Simulation summary

Al2PdPt8 (space group #12) / EAM (force field) / Voigt–Reuss–Hill shear modulus: 60.86 GPa / Young's modulus E in the Hill approximation: 168.9 GPa / ν (Hill average): 0.387 / longitudinal sound speed in the polycrystalline material: 4.369 km s⁻¹ / aggregate shear-wave velocity V_S: 1.874 km s⁻¹ / elastic Debye temperature θ_D: 255.7 K
AlCu5Pt4 (space group #2) / MACE-MPA-0 (machine-learned potential) / Voigt–Reuss–Hill shear modulus: 57.97 GPa / Young's modulus E in the Hill approximation: 156.3 GPa / ν (Hill average): 0.348 / longitudinal sound speed in the polycrystalline material: 4.260 km s⁻¹ / aggregate shear-wave velocity V_S: 2.057 km s⁻¹ / elastic Debye temperature θ_D: 288.1 K
Pb3Sn4InCo4 (space group #38) / SevenNet-l3i5 (machine-learned potential) / Voigt–Reuss–Hill shear modulus: 18.11 GPa / Young's modulus E in the Hill approximation: 50.70 GPa / highest Γ-point phonon frequency of the simulation cell: 190.3 cm^-1 / alloy formation enthalpy from the P4/mbm parent compounds CoInSn and CoSnPb: 7.828 meV atom⁻¹ / ν (Hill average): 0.400 / longitudinal sound speed in the polycrystalline material: 3.284 km s⁻¹
In2Zn3Se6 (space group #146) / PBEsol / Voigt–Reuss–Hill shear modulus: 21.46 GPa / Young's modulus E in the Hill approximation: 55.20 GPa / elastic tensor component C11: 75.60 GPa / elastic tensor component C12: 32.91 GPa / elastic tensor component C13: 20.59 GPa / elastic tensor component C33: 87.89 GPa
NiRuTi2Ge2 (space group #31) / PET-OMat-S (machine-learned potential) / Voigt–Reuss–Hill shear modulus: 64.09 GPa / Young's modulus E in the Hill approximation: 169.7 GPa / ν (Hill average): 0.324 / longitudinal sound speed in the polycrystalline material: 5.722 km s⁻¹ / aggregate shear-wave velocity V_S: 2.921 km s⁻¹ / elastic Debye temperature θ_D: 397.2 K
beta-disodium disulfide (space group #194) / PBEsol / Voigt–Reuss–Hill shear modulus: 15.56 GPa / Young's modulus E in the Hill approximation: 39.29 GPa / elastic tensor component C11: 55.32 GPa / elastic tensor component C12: 25.48 GPa / elastic tensor component C13: 10.83 GPa / elastic tensor component C33: 46.96 GPa
Zn4AuAgY6 (space group #139) / PET-MAD-S 1.6 (machine-learned potential) / Voigt–Reuss–Hill shear modulus: 32.46 GPa / Young's modulus E in the Hill approximation: 84.06 GPa / highest Γ-point phonon frequency of the simulation cell: 172.8 cm^-1 / alloy formation enthalpy from the P4/mmm parent compounds Y3AgZn2 and Y3AuZn2: -3.782 meV atom⁻¹ / ν (Hill average): 0.295 / longitudinal sound speed in the polycrystalline material: 4.099 km s⁻¹
SnGe14Si (space group #156) / PET-OMAD-S (machine-learned potential) / Voigt–Reuss–Hill shear modulus: 37.09 GPa / Young's modulus E in the Hill approximation: 92.29 GPa / elastic tensor component C11: 111.1 GPa / elastic tensor component C12: 36.39 GPa / elastic tensor component C13: 29.33 GPa / elastic tensor component C33: 129.2 GPa